First-principles data

Re [P63/mmc]
functional: RPBE on rescaled r2SCAN geometries
bulk N(EF): 0.775 states/(eV atom)